| crystal | space group | case | method | result |
|---|---|---|---|---|
| Nb2 O11 P2 Sr1 | R-3c, No. 167 | - | DFT-r2SCAN | formation energy from the elements -2.84 eV/atom |
| Th3RhIr2Sn3 | P3m1 | - | DFT-r2SCAN | calculated density 11.16 g cm⁻³; decomposition energy ΔE_d (compound minus competing phases) 146 meV atom⁻¹; atomisation energy per atom 6.06 eV/atom; total DOS at the Fermi energy 1.84 per eV per atom |
| Si: silicon with 3 B, 1 N and 1 H added, and 3 Si removed, in charge state −2, structure 0d403f | - | - | PBEsol | energy difference ΔE with respect to the starting configuration 1.02 eV |
| HgSb2O6 | P-31m | - | DFT-HSE06 | calculated direct band gap 2.97 eV |
| Pt2B | Pnnm | - | DFT-r2SCAN | calculated density 16.95 g cm⁻³; decomposition energy ΔE_d (compound minus competing phases) -42 meV atom⁻¹; atomisation energy per atom 6.14 eV/atom; total DOS at the Fermi energy 0.20 per eV per atom |
| tungsten tetraboride (WB4) | P6_3/mmc, No. 194 | - | DFT-r2SCAN | formation energy from the elements -0.24 eV/atom |
| Be1 Ir2 | I4/mmm, No. 139 | (103) slab | DFT-PBE | specific surface energy 2.16 J/m^2 |
| strontium gallate (SrGa2O4) | P2_1/m, No. 11 | - | DFT-r2SCAN | calculated density 5.47 g cm⁻³; atomisation energy per atom 5.09 eV/atom |